Simulation summary

Formula & Symmetry & Case & experiment & Theory & Remark & Result \\
\hline
PbO & - & 2D slab, uniaxial strain of +2% parallel to the shortest primitive vector & - & HSE06 hybrid DFT & - & theoretical VBM–CBM gap 3.53 eV \\
trigonal Te & P3$_{1}$21 & biaxially strained by -1% in the (0001) plane & - & DFT-LDA & - & lowest Γ-point phonon frequency excluding acoustic modes (imaginary reported as negative) 79.08 1/cm \\
CdSe & P3$_{2}$21 & - & CdSe (phase not stated): band gap = 1.74 eV (bulk material) & SCAN & - & theoretical VBM–CBM gap 0.87 eV \\
PbSi$_{4}$C$_{5}$ & I$\bar{4}$m2 & - & - & GFN1-xTB (tight binding) & doubtful & directional harmonic mean hole mass ⟨1/m$_{h}$*⟩⁻¹ 0.963 m_e \\
AlInN$_{2}$ & Pmma & - & - & rev-vdW-DF2 & - & mass density 4.156 g/cc; nearest-neighbor distance averaged over all atoms 1.868 Å; lattice parameter a 7.000 Å; lattice parameter b 3.280 Å; unit-cell parameter c 5.910 Å; mean distance between the indium site and the 3 closest atoms 2.051 Å \\
Ir$_{4}$SiGe$_{3}$ & Pm & in the unit cell of Ni$_{4}$SiGe$_{3}$ & - & r2SCAN meta-GGA & - & nearest-neighbor distance averaged over all atoms 2.359 Å; mean distance between the iridium site and the 10 closest atoms 2.546 Å \\
GaBBi$_{2}$ & P3m1 & - & - & PET-MAD-S 1.6 (machine-learned potential) & - & cell volume per atom 26.2 A^3/atom \\
Al$_{2}$PAs & Pmn2$_{1}$ & - & - & SCAN & - & cell volume per atom 21.6 A^3/atom \\